DFT results

compound; symmetry; functional; κL along the highest-κL direction (BTE, HSE06, 300 K) [W m-1 K-1]
triclinic K₅CuO₄; P1̄; HSE06; 1.32